[PBEsol] W (Im-3m), Rh on W's site at the 1/2⟨111⟩ screw dislocation, Burgers vector 1/2⟨111⟩, line along ⟨111⟩, one defect per 8.2 Å of line: d_NN(Rh) at the dislocation core = 2.66 Å, Löwdin atomic charge of Rh at the dislocation core = 0.19 e, distance of the lowest-energy site from the dislocation core centre = 1.5 Å, excess Voronoi cell volume at its preferred segregation site in the solute-free core = 3.4 %